Calculated properties

Ge2SiC [P3m1], (11-20) face, 7.2 Å thick layer by RPBE (remark: doubtful: it includes the strain energy of another functional's geometry) => surface energy 0.49 J/m²
zinc-blende magnesium selenide, (110) face, 6.3 Å thick layer by rSCAN => surface energy 0.56 J/m²
ZnCd2S3 [C2], (100) face, 12.0 Å thick layer by Stillinger-Weber (force field) => surface energy 1.00 J/m²
α-quartz germanium dioxide [P3_121], (0001) face, 7.6 Å thick layer by PET-OMAD-S (machine-learned potential) => surface energy 0.87 J/m²
GeSiO4 [C222_1], (110) face, 10.2 Å thick layer by DFT (LDA) (remark: doubtful: it includes the strain energy of another functional's geometry) => surface energy 1.09 J/m²
YSc4N5 [C2/m], (100) surface, 9.4 Å film by PET-OMat-S+D3(BJ) (machine-learned potential) => surface energy 3.30 J/m²
Ni2CoSi6 [I4/mmm], (100) face, 5.7 Å thick layer by PET-OMat-S (machine-learned potential) => surface energy 1.45 J/m²
β-Ge3N4 [P63/m], (0001) surface, 4.7 Å film by DFT (PBEsol) (remark: doubtful: it includes the strain energy of another functional's geometry) => surface energy 2.19 J/m²